First-principles data

GGA-PBE predicts that gallium chromium oxide (GaCr₃O₆) [R3] has a volume of 10 Å³ per atom.
GGA-PBE gives PtBe [P213] a shear modulus of 69 GPa and a Young's modulus of 186 GPa.